Calculations on the gas-phase ion-pair formation e⁻ + Co(acac)(C4H6) → Co(C4H6)⁺ + acac⁻ + e⁻ (acac: acetylacetonato, ligand: butadiene) with PBE0-D3(BJ)//ωB97X-D3(BJ) (remark: not checked against measurements) yield a thermochemical threshold E_th(0 K) of 7.98 eV.